At the optB88-vdW level, Cu3ZrHf (space group Cmcm, No. 63) shows a calculated E_gap of 0.00 eV.
According to GGA-PBEsol, Ni2Au3CuSn6 (space group P-31m) has a calculated E_gap of 0.00 eV.
At the HSE level, the (010) surface plane of Hg3S2Te (space group Cc, No. 9) (6.5 Å thick film) shows a calculated E_gap of 1.68 eV.
According to HSE06+D3, a 2D sheet of Cr2Ta2O11 (space group R-3m, No. 166) (1L) has a calculated E_gap of 3.26 eV.
At the rMS-RPBEl level, the (010) surface plane of ordered Sn0.75Ge0.25Se (space group P2/c, No. 13) (16.6 Å thick film) shows a calculated E_gap of 0.38 eV.
At the HSE06@PBE level, ordered Si0.5Ge0.5 (space group Cm, No. 8) shows a calculated E_gap of 1.02 eV. Measurements on Si0.5Ge0.5 (alloy, amorphous) find an optical gap of 1.43 eV (film, hydrogenated a-Si,Ge:H, about 50 at.% Ge, magnetron sputtered, Tauc plot).
According to HSE, Cu6CaGe2 (space group P4/mmm, No. 123) has a calculated E_gap of 0.00 eV.
At the HISS level, the (110) surface plane of Cu2PdY3 (space group P4/mmm, No. 123) (9.7 Å thick film) shows a calculated E_gap of 0.00 eV.